Calculated properties

Q: What does r2SCAN give for Ag substituting for Pt in Pt2CuIn4 in R-3m (1 in 8)?
A: The ΔE_sub is 1.5 eV.

Task: estimate the PET-OMat-S (machine-learned potential) result for a substitutional Sb impurity at the Ti site in Ti2AlC MAX phase in P63/mmc, no. 194 (sublattice concentration 1/16).
Answer: ΔE_sub 4.4 eV

Task: estimate the r2SCAN result for a substitutional In impurity at the Si site in LaZnSi in P63/mmc, no. 194 (sublattice concentration 1/12).
Answer: ΔE_sub 0.9 eV

Q: What does PBEsol give for a substitutional Li impurity at the Na site in NaBH3 in P-1, no. 2 (sublattice concentration 1/12)?
A: The ΔE_sub is 0.0 eV.

Task: estimate the r2SCAN+D3(BJ) result for a substitutional Br impurity at the I site in AlICl6 in P21, no. 4 (sublattice concentration 1/6).
Answer: ΔE_sub 1.2 eV

Task: estimate the r2SCAN+D3(BJ) result for a substitutional Pb impurity at the Sn site in TiSnTaSe6 in P3m1, no. 156 (sublattice concentration 1/4).
Answer: ΔE_sub 1.2 eV

Q: What does mBEEF give for a substitutional Mn impurity at the Nb site in NbW3Mo2C3 in P3m1, no. 156 (sublattice concentration 1/4) (remark: doubtful: it includes the strain energy of another functional's geometry)?
A: The ΔE_sub is 1.9 eV.

Q: What does r2SCAN+SOC give for a substitutional Br impurity at the Te site (next to 3 Ag and 3 Sb) in Ag4GeSb3Te8 in R-3m, no. 166 (sublattice concentration 1/16) (remark: doubtful: it includes the strain energy of another functional's geometry)?
A: The ΔE_sub is -0.4 eV.